Formula & Symmetry & System & Functional & Remark & Lowest optical phonon at the zone centre (negative if imaginary) [cm⁻¹] \\
\hline
Mo2P3 & C2/m & - & PET-OMat-S (machine-learned potential) & - & 116.0 \\
monoclinic In$_5$BP$_4$Sb$_2$ & Pm, monoclinic & - & PET-OMAD-S (machine-learned potential) & - & 37.60 \\
hexagonal Pt$_2$PbGa$_2$ & P6$_3$/mmc, hexagonal & - & DFT-PBEsol & - & 43.60 \\
trigonal ordered HgS$_{0.75}$Se$_{0.25}$ & P3m1, trigonal & - & Stillinger-Weber (force field) & - & 35.09 \\
tetragonal TiMo$_2$Cu & P4mm, tetragonal & - & PET-OMat-S (machine-learned potential) & - & 142.3 \\
tetragonal WFe$_4$ & I4/m, tetragonal & - & DFT-PBEsol & doubtful & 171.3 \\
tetragonal TiCo$_2$Sn & P4/mmm, tetragonal & +1% biaxial strain in the (001) plane & MACE-MPA-0 (machine-learned potential) & - & 125.8 \\
orthorhombic Hg$_2$ZnO$_3$ & Cmc2$_1$, orthorhombic & - & SevenNet-l3i5 (machine-learned potential) & - & 38.31 \\